Computed values

With r2SCAN, we obtain for LaCeNi2Ge4 [Amm2, orthorhombic] a states at the Fermi level per eV per atom of its element (La 5d) of 0.49, a states at the Fermi level per eV per atom of its element (La 4f) of 0.079, a states at the Fermi level per eV per atom of its element (Ce 5d) of 0.48, a states at the Fermi level per eV per atom of its element (Ce 4f) of 1.33, a states at the Fermi level per eV per atom of its element (Ni 3d) of 0.49 and a states at the Fermi level per eV per atom of its element (Ge 4s) of 0.035.
With r2SCAN, we obtain for AgPdAs2O7 [C2, monoclinic] a largest spin moment within a sphere of 0.62 μB.
Calculations on K4Ba2GeP4 [Cc, monoclinic] with HSE06 yield a calculated band gap of 1.25 eV.
With r²SCAN+rVV10 shifted to the HSE06 gap, we obtain for LuScO2I2 [C2/m] a refractive index at 589 nm (nearly perpendicular to the bc plane) of 2.13, a refractive index at 589 nm (along b) of 2.14 and a refractive index at 589 nm (at 9° from c) of 2.22.
With r²SCAN+rVV10, we obtain for GdHCl [R-3m, rhombohedral] a nearest neighbours (Gd–H) of 2.23 Å and a nearest neighbours (Gd–Cl) of 2.78 Å.
Calculations on EuMg2Si2 [I4/mmm] with r2SCAN yield a states at the Fermi level per eV per atom of its element (Eu 5d) of 0.50, a states at the Fermi level per eV per atom of its element (Eu 4f) of 0.53 and a states at the Fermi level per eV per atom of its element (Si 3p) of 0.31.
With r2SCAN, we obtain for MnNi4Pt4 [I4/mmm, tetragonal] a quadrupole coupling size (Ni) of 8.96 MHz and a highest NQR line (Ni) of 4.80 MHz.
Calculations on LaPtIn4 [Cmcm, orthorhombic] with r2SCAN yield a shear modulus of 33.4 GPa, a Young's modulus of 87.6 GPa, a Poisson ratio of 0.31, a density of 9.10 g/cm³, a hydrostatic bulk modulus of 76.6 GPa and a universal anisotropy index of 0.78.
With r2SCAN, we obtain for K3Cm(PO4)2 [P21/m, monoclinic] a volume of 14.3 Å³/atom.
With r2SCAN, we obtain for ScIrGa2 [P21/m, monoclinic] a plasma frequency of 4.75 eV, a rms Fermi velocity of 5.15 ×10⁵ m/s, a resistivity times mean free path of 11.9 ×10⁻¹⁶ Ω m², a lowest plasma frequency of 4.42 eV, a highest plasma frequency of 5.36 eV and a resistivity times mean free path along best axis of 9.73 ×10⁻¹⁶ Ω m².
With r2SCAN, we obtain for Li2AgSn [F-43m, cubic] (remark: metallic, and in good metals electrons carry most of the heat) an electronic thermal conductivity by Wiedemann Franz at 300 K of 81 W/(m K), a bulk over shear modulus of 2.02, a longitudinal sound speed of 3.89 km/s, a transverse sound speed of 2.12 km/s, a mean sound speed of 2.37 km/s, a Debye temperature of 272 K and a minimum lattice thermal conductivity of 0.67 W/(m K).
With r²SCAN+rVV10, we obtain for TlPdTe [C2/m] a mean Bader charge (Tl) of 0.38 e, a mean Bader charge (Pd) of -0.27 e and a mean Bader charge (Te) of -0.11 e.